Calculated properties

When Sc-V co-doped m-HfO2 (P21/c), 6.25 cat% Sc and 6.25 cat% V (fully relaxed, single Hf28Sc2V2O64 SQS) is calculated with HSE06 on r2SCAN+rVV10 geometries (remark: not checked against measurements), the relative energy with respect to the ferroelectric Pca2_1 phase is -62.8 meV per formula unit.